Pd<sub>6</sub>AuCr [P4/mmm]
functional: DFT-PBEsol
remark: not the ground state
magnetic moment: 0.31 μB per atom

SnCo<sub>4</sub>Sc<sub>5</sub> [P4/mmm]
functional: HSE03
remark: doubtful: it relaxed to a cell whose proportions differ from the given one's by over 8%
magnetic moment: 0.20 μB per atom

Ga<sub>2</sub>Pt<sub>4</sub>FeMn [P4/mmm]
functional: DFT-r2SCAN
magnetic moment: 0.97 μB per atom

ReTiS<sub>4</sub> [P-3m1]
functional: DFT (LDA)
magnetic moment: 0.00 μB per atom